Calculated properties

Crystal & Case & Functional & Remark & Result \\
\hline
outward migration of atomic boron at the silicon-terminated (011) surface of PtSi & axes b < a < c, 1.3 B atoms/nm², from its most stable site 2.37 to 4.73 Å deep to that up to 2.37 Å deep & rev-vdW-DF2 + harmonic transition-state theory & not checked against measurements; a host atom moved far off its site & base-10 logarithm of the rate constant in s⁻¹ at 200 °C 2.5; base-10 logarithm of the rate constant in s⁻¹ at 300 °C 4.3; base-10 logarithm of the rate constant in s⁻¹ at 400 °C 5.6 \\
outward migration of oxygen at Ru(0001) & O coverage 15.7 nm⁻² (9 per cell), least strongly bound atom, lowest-energy site at depth 2.15–4.3 Å → lowest-energy subsurface site at depth ≤ 2.15 Å, others stay on the surface & rev-vdW-DF2 + harmonic transition-state theory & not checked against measurements & base-10 logarithm of the rate constant in s⁻¹ at 200 °C 0.0; base-10 logarithm of the rate constant in s⁻¹ at 300 °C 2.3; base-10 logarithm of the rate constant in s⁻¹ at 400 °C 3.9 \\
porous organosilicate glass (SiCOH) with a CH3:Si ratio of 2:3 (Si27C18O45H54 model) & reaction Si-O + H2S → Si-SH + H-O of one molecule with one Si-O bond, for one 1.61 Å Si–O bond chosen for its low-energy transition state, attacked Si coordinated by 4 O, leaving O by 2 Si, Si–O–Si angle 146° & transition-state theory on r2SCAN+rVV10 & not checked against measurements; the glass is a bond-switching model; may be several orders of magnitude too high; rough, as the saddle's unstable mode wasn't resolved; no tunnelling or back reaction & log₁₀ of the elementary-step rate constant in s⁻¹ once the molecule has reached the bond, at 25 °C -20.6; log10(r/s⁻¹) for the per-bond rate r at 25 °C and an equilibrium gas pressure of 1 bar -21.3 \\
outward migration of hydrogen at Pt(111) & 10.6×10¹⁴ H atoms/cm² adlayer (5 per cell), weakest-bound atom, others on the surface, most stable site 2.15–4.3 Å deep → most stable site ≤ 2.15 Å deep, no tunneling correction & BEEF-vdW + harmonic transition-state theory on rescaled rev-vdW-DF2 geometries and vibrations & not checked against measurements & base-10 logarithm of the rate constant in s⁻¹ at 200 °C 12.4; base-10 logarithm of the rate constant in s⁻¹ at 300 °C 12.5; base-10 logarithm of the rate constant in s⁻¹ at 400 °C 12.6 \\
amorphous WO3 & reaction W-O + H2O → W-OH + H-O of one molecule with one W-O bond, at one 1.76 Å bond picked for a low transition state, with the attacked W bonded to 5 O, and the leaving O to 2 W at an angle of 126° to the bond & transition-state theory on r2SCAN+rVV10 & not checked against measurements; a learned potential made the glass; other bonds change too; its cells are open ones, with large voids; the search is unsure in glasses with a metal; no tunnelling or back reaction & log₁₀ of the elementary-step rate constant in s⁻¹ once the molecule has reached the bond, at 400 °C 10.8; log10(r/s⁻¹) for the per-bond rate r at 400 °C and an equilibrium gas pressure of 1 bar 7.6; log₁₀ of the elementary-step rate constant in s⁻¹ once the molecule has reached the bond, at 900 °C 11.7; log10(r/s⁻¹) for the per-bond rate r at 900 °C and an equilibrium gas pressure of 1 bar 6.4 \\
amorphous-phase Al2SiO5 & reaction Al-O + HBr → Al-Br + H-O of one molecule with one Al-O bond, single typical site: bond length 1.81 Å, Al under attack with 4 O neighbors, departing O with 3 Al neighbors and angles to the bond of 110° and 115° & transition-state theory on r2SCAN+rVV10 & not checked against measurements; a learned potential made the glass; other bonds change too; the search is unsure in glasses with a metal; the attacked bond doesn't fully break; no tunnelling or back reaction & log₁₀ of the elementary-step rate constant in s⁻¹ once the molecule has reached the bond, at 400 °C 4.0; log10(r/s⁻¹) for the per-bond rate r at 400 °C and an equilibrium gas pressure of 1 bar -18.0; log₁₀ of the elementary-step rate constant in s⁻¹ once the molecule has reached the bond, at 900 °C 7.6; log10(r/s⁻¹) for the per-bond rate r at 900 °C and an equilibrium gas pressure of 1 bar -8.2 \\
densified non-crystalline SiO2 & reaction Si-O + HCl → Si-Cl + H-O of one molecule with one Si-O bond, site selected as typical, Si–O distance 1.62 Å, first shell of 4 O for the attacked Si and 2 Si for the leaving O, Si–O–Si = 137° & transition-state theory on r2SCAN+rVV10 & not checked against measurements; the glass is a bond-switching model; may be several orders of magnitude too high; the highest of 2 saddles; rough, as the saddle's unstable mode wasn't resolved; no tunnelling or back reaction & log₁₀ of the elementary-step rate constant in s⁻¹ once the molecule has reached the bond, at 25 °C -10.1; log10(r/s⁻¹) for the per-bond rate r at 25 °C and an equilibrium gas pressure of 1 bar -41.1 \\
amorphous-phase La2Si2O7 & reaction La-O + CH3OH → La-OCH3 + H-O of one molecule with one La-O bond, one 2.16 Å bond screened for low saddle-point and product energies, nearest neighbours 6 O for the attacked La and 3 La for the leaving O, whose remaining bonds lie 127° and 138° from this one & transition-state theory on r2SCAN+rVV10 & not checked against measurements; a learned potential made the glass; other bonds change too; may be several orders of magnitude too high; the search is unsure in glasses with a metal; the attacked bond doesn't fully break; the starting state may be no true minimum; no tunnelling or back reaction & log₁₀ of the elementary-step rate constant in s⁻¹ once the molecule has reached the bond, at 25 °C 0.9 \\
outward migration of atomic hydrogen at the aluminum-terminated (110) surface of Al3Ti & H coverage 1.4 atoms/nm², from the most stable site at 2.15–5 Å depth to the most stable subsurface site up to 2.15 Å deep, tunneling neglected & rev-vdW-DF2 + harmonic transition-state theory & not checked against measurements & base-10 logarithm of the rate constant in s⁻¹ at 200 °C 10.7; base-10 logarithm of the rate constant in s⁻¹ at 300 °C 11.1; base-10 logarithm of the rate constant in s⁻¹ at 400 °C 11.4 \\
outward migration of N at the Si-terminated (021) surface of C49-TiSi2 & axes a < c < b, the most weakly bound atom of an adsorbed layer of 9.8 N atoms/nm² (8 per cell), with the others left on the surface, from its most stable site up to 2.37 Å deep to that on the surface & BEEF-vdW + harmonic transition-state theory on rescaled rev-vdW-DF2 geometries and vibrations & not checked against measurements; the real surface would probably be partly covered by its own adatoms; the layer reconstructs the surface, and other reconstructions may be lower; a whole plane shifted sideways, so it may depend on the slab's size; a lower route may have been missed; the highest saddle may be that of a move along the surface; rough, as the saddle is mainly a motion of other atoms & base-10 logarithm of the rate constant in s⁻¹ at 200 °C 5.6; base-10 logarithm of the rate constant in s⁻¹ at 300 °C 6.9; base-10 logarithm of the rate constant in s⁻¹ at 400 °C 7.8 \\
amorphous-phase GeSe & reaction Ge-Ge + CH3OH → Ge-OCH3 + H-Ge of one molecule with one Ge-Ge bond, one bond selected for low TS energy, r = 2.55 Å, CN(attacked Ge) = 1 Se + 3 Ge, CN(leaving Ge) = 3 Se + 1 Ge, angles to the bond at the leaving atom 110°, 110° and 127° & transition-state theory on r2SCAN+rVV10 & not checked against measurements; a learned potential made the glass; other bonds change too; may be several orders of magnitude too high; the highest of 2 saddles; a higher saddle may lie on the way; no tunnelling or back reaction & log₁₀ of the elementary-step rate constant in s⁻¹ once the molecule has reached the bond, at 25 °C 4.2; log10(r/s⁻¹) for the per-bond rate r at 25 °C and an equilibrium gas pressure of 1 bar -15.8 \\
outward migration of boron at W(110) & 1.8 × 10¹⁴ B atoms/cm², migration from the most favorable site 2.15–4.3 Å deep to the most favorable one no deeper than 2.15 Å & RPBE + harmonic transition-state theory on rescaled rev-vdW-DF2 geometries and vibrations & not checked against measurements & base-10 logarithm of the rate constant in s⁻¹ at 200 °C -4.5; base-10 logarithm of the rate constant in s⁻¹ at 300 °C -1.4; base-10 logarithm of the rate constant in s⁻¹ at 400 °C 0.8 \\
amorphous-phase ZrO2 & reaction Zr-O + H2S → Zr-SH + H-O of one molecule with one Zr-O bond, for one 2.23 Å bond chosen for a low-energy transition state, attacked Zr bonded to 6 O, leaving O bonded to 4 Zr at 96°, 100° and 121° to that bond & transition-state theory on r2SCAN+rVV10 & not checked against measurements; a learned potential made the glass; other bonds change too; the search is unsure in glasses with a metal; includes the molecule's move from another atom, where it may react more easily; the attacked bond doesn't fully break; no tunnelling or back reaction & log₁₀ of the elementary-step rate constant in s⁻¹ once the molecule has reached the bond, at 400 °C 12.2; log₁₀ of the elementary-step rate constant in s⁻¹ once the molecule has reached the bond, at 900 °C 12.6 \\
penetration of atomic nitrogen into the silicon-terminated (111) surface of NiSi2 & 5.9 at./nm² of adsorbed N (3 per simulation cell), weakest-bound atom migrating from the shallower (≤ 2.58 Å) to the deeper (2.58–5.16 Å) subsurface region, most stable site in each, others as surface spectators & r2SCAN+rVV10 + harmonic transition-state theory on rescaled rev-vdW-DF2 geometries and vibrations & not checked against measurements; the layer reconstructs the surface, and other reconstructions may be lower; a whole plane shifted sideways, so it may depend on the slab's size & base-10 logarithm of the rate constant in s⁻¹ at 200 °C -6.6; base-10 logarithm of the rate constant in s⁻¹ at 300 °C -3.1; base-10 logarithm of the rate constant in s⁻¹ at 400 °C -0.7 \\
inward diffusive transport of N at the mixed Si–Ti termination of TiSi(210) & axes b < c < a, the most weakly bound atom of an adsorbed layer of 5.1 N atoms/nm² (5 per cell), with the others left on the surface, from its most stable site up to 2.15 Å deep to that 2.15 to 4.3 Å deep & BEEF-vdW + harmonic transition-state theory on rescaled rev-vdW-DF2 geometries and vibrations & not checked against measurements & base-10 logarithm of the rate constant in s⁻¹ at 200 °C -5.0; base-10 logarithm of the rate constant in s⁻¹ at 300 °C -1.8; base-10 logarithm of the rate constant in s⁻¹ at 400 °C 0.4 \\
a-Si:H supercell of composition H12Si108 (hydrogen atomic fraction 10%) & reaction Si-H + H2S → Si-SH + H2 of one molecule with one Si-H bond, bond length 1.49 Å at one typical site, Si under attack bonded to 2 H and 2 Si, leaving H to 1 Si & transition-state theory on r2SCAN+rVV10 & not checked against measurements; a learned potential made the glass; may be several orders of magnitude too high; no tunnelling or back reaction & log₁₀ of the elementary-step rate constant in s⁻¹ once the molecule has reached the bond, at 25 °C -10.3 \\
outward migration of atomic nitrogen at the silicon-terminated (10-12) surface of TaSi2 & surface coverage of 4.9 N atoms per nm², 5 per supercell, most weakly adsorbed atom going from its most favorable site no deeper than 2.15 Å to its most favorable surface site, the rest left on the surface & RPBE + harmonic transition-state theory on rescaled rev-vdW-DF2 geometries and vibrations & not checked against measurements & base-10 logarithm of the rate constant in s⁻¹ at 200 °C 8.9; base-10 logarithm of the rate constant in s⁻¹ at 300 °C 9.7; base-10 logarithm of the rate constant in s⁻¹ at 400 °C 10.2 \\
outward migration of N at the FM Ni(111) surface & N coverage 4.2 nm⁻² (2 per cell), least strongly bound atom, lowest-energy site at depth 2.15–4.3 Å → lowest-energy subsurface site at depth ≤ 2.15 Å, others stay on the surface & RPBE + harmonic transition-state theory on rescaled rev-vdW-DF2 geometries and vibrations & not checked against measurements & base-10 logarithm of the rate constant in s⁻¹ at 200 °C -3.6; base-10 logarithm of the rate constant in s⁻¹ at 300 °C -0.7; base-10 logarithm of the rate constant in s⁻¹ at 400 °C 1.3 \\
penetration of atomic oxygen into the aluminum-terminated (100) surface of NiAl & O at 1.5 at./nm², from its strongest binding site on the surface to its strongest within 2.15 Å below it & BEEF-vdW + harmonic transition-state theory on rescaled rev-vdW-DF2 geometries and vibrations & not checked against measurements; run without spin, though it may be magnetic & base-10 logarithm of the rate constant in s⁻¹ at 200 °C -24.0; base-10 logarithm of the rate constant in s⁻¹ at 300 °C -17.5; base-10 logarithm of the rate constant in s⁻¹ at 400 °C -13.0 \\
penetration of atomic fluorine into the silicon-terminated (021) surface of ZrSi2 & with c < a < b, 4.9 fluorine atoms per square nanometre adsorbed (3 per cell), the most weakly bound one diffusing in from its most stable surface site to its most stable site up to 2.58 Å deep, the others staying on the surface & r2SCAN+rVV10 + harmonic transition-state theory on rescaled rev-vdW-DF2 geometries and vibrations & not checked against measurements; the saddle leads to a state with another adatom moved & base-10 logarithm of the rate constant in s⁻¹ at 200 °C -26.1; base-10 logarithm of the rate constant in s⁻¹ at 300 °C -19.4; base-10 logarithm of the rate constant in s⁻¹ at 400 °C -14.8 \\
a-SiOCN (11 at.% H, Si40O40N18C10H14 supercell) & reaction Si-O + H2S → Si-SH + H-O of one molecule with one Si-O bond, representative scissile bond of 1.62 Å, attacked Si center bearing 3 O and 1 N, departing O 2-fold coordinated by Si with a bond angle of 120° & transition-state theory on r2SCAN+rVV10 & not checked against measurements; the glass is a bond-switching model; may be several orders of magnitude too high; the attacked bond doesn't fully break; no tunnelling or back reaction & log₁₀ of the elementary-step rate constant in s⁻¹ once the molecule has reached the bond, at 25 °C -41.8; log10(r/s⁻¹) for the per-bond rate r at 25 °C and an equilibrium gas pressure of 1 bar -42.7 \\
outward diffusion of O at the stepped Rh(211) surface & the most weakly bound atom of an adsorbed layer of 9.9 O atoms/nm² (7 per cell), with the others left on the surface, from its most stable site up to 2.15 Å deep to that on the surface & RPBE + harmonic transition-state theory on rescaled rev-vdW-DF2 geometries and vibrations & not checked against measurements; metastable, as a structure with another adatom moved lies lower; rough, as the saddle is mainly a motion of other atoms; the saddle leads to a state with another adatom moved; almost no barrier, so only a formal rate & base-10 logarithm of the rate constant in s⁻¹ at 200 °C 13.0; base-10 logarithm of the rate constant in s⁻¹ at 300 °C 13.1; base-10 logarithm of the rate constant in s⁻¹ at 400 °C 13.1 \\
inward diffusion of P at the Si-terminated hexagonal MoSi2(10-11) surface & 1.4 P atoms/nm², from its most stable site on the surface to that up to 2.15 Å deep & BEEF-vdW + harmonic transition-state theory on rescaled rev-vdW-DF2 geometries and vibrations & not checked against measurements; the saddle leads to a state with a displaced host atom & base-10 logarithm of the rate constant in s⁻¹ at 200 °C -36.8; base-10 logarithm of the rate constant in s⁻¹ at 300 °C -28.2; base-10 logarithm of the rate constant in s⁻¹ at 400 °C -22.1 \\
amorphous-phase GeO2 & reaction Ge-O + CH3OH → Ge-OCH3 + H-O of one molecule with one Ge-O bond, for one 1.75 Å Ge–O bond chosen for its low-energy transition state, attacked Ge coordinated by 4 O, leaving O by 2 Ge, Ge–O–Ge angle 113° & transition-state theory on r2SCAN+rVV10 & not checked against measurements; a learned potential made the glass; may be several orders of magnitude too high; the attacked bond doesn't fully break; no tunnelling or back reaction & log₁₀ of the elementary-step rate constant in s⁻¹ once the molecule has reached the bond, at 25 °C 5.7; log10(r/s⁻¹) for the per-bond rate r at 25 °C and an equilibrium gas pressure of 1 bar 5.7 \\